DFT results

Crystal, Space group, System, Functional, Calculated electronic band gap [eV]
SrAuP, I4̄m2, "(100) face, slab thickness = 4.3 Å", HSE06 hybrid DFT, 0.00
Zr₁₀Ga₂Cd₃In, Fmm2, -, DFT (PBEsol), 0.00
CaPd₂In₇, I4/mmm, "(100) face, slab thickness = 4.6 Å", HSE06 hybrid DFT, 0.00
CaAg2SiS4, I222, -, r2SCAN0, 2.50
Ta4FeZn, P4/mcc, -, HSE06 hybrid DFT, 0.00
Zn2YIn3Ge2N8, C2, -, DFT (PBEsol), 0.78
CoPt₂Ni₄, C2/m, -, HSE06 hybrid DFT, 0.00
Pd₄As, P4̄2₁c, "(001) face, slab thickness = 11.3 Å", DFT (PBEsol), 0.00
UNi2P2, I4/mmm, "(100) surface, 7.4 Å film", PBEsol+SOC, 0.00
CsSnBi, P6₃mc, "(101̄0) face, slab thickness = 15.8 Å", N12, 0.00
CsRbLi₂SiO₄, P1̄, -, PBE0, 6.63
Y₅SiTe₅, C2/m, -, HSE06 hybrid DFT, 0.00
ScPtAl, Pnma, -, optPBE-vdW, 0.00
Ba₂Se₃, P1̄, -, GLLB-SC, 2.45
Co₃Pd, I4/mmm, "(100) face, slab thickness = 5.4 Å", HSE06 hybrid DFT, 0.00
AgCu₂Al, Pmmn, "(100) face, slab thickness = 4.3 Å", HSEsol, 0.00